crystal & system & method & remark & result \\
\hline
reaction Ni(dmap)2* + H* → Ni(dmap)* + Hdmap* on Al-terminated Ni2Al3(10-11) & Hdmap: 1-dimethylamino-2-propanol, dmap: 1-dimethylamino-2-propoxide & harmonic transition-state theory on RPBE//rev-vdW-DF2 & the barrier may be far too high, as the path may not begin at the reactant's lowest pose; an earlier saddle may be higher & 200 °C forward rate constant per site at unit coverages, log10(k/s⁻¹) -6.0; 300 °C forward rate constant per site at unit coverages, log10(k/s⁻¹) -2.6; 400 °C forward rate constant per site at unit coverages, log10(k/s⁻¹) -0.2; log10(k_rev/s⁻¹) at 300 °C, per site at unit coverages 1.9 \\
the reaction SiCl4* → SiCl3* + Cl* on Si-terminated Mo3Si(110) precovered with 3.7 N(CH3)2 per nm² & 1.35 nm² cell & harmonic transition-state theory on r2SCAN+rVV10//rev-vdW-DF2 & the same calculation in rev-vdW-DF2 missed its lab check on clean surfaces' barriers; the search may have missed a lower arrangement of the layer; DFT didn't follow the whole path; may be too fast, as any rise to the separated fragments isn't counted & decadic logarithm of the forward rate coefficient in s⁻¹ at 200 °C -0.7; decadic logarithm of the forward rate coefficient in s⁻¹ at 300 °C 1.4; decadic logarithm of the forward rate coefficient in s⁻¹ at 400 °C 3.0; base-10 logarithm of the reaction probability per incident gas molecule at 300 °C, if not blocked by the layer -11.8 \\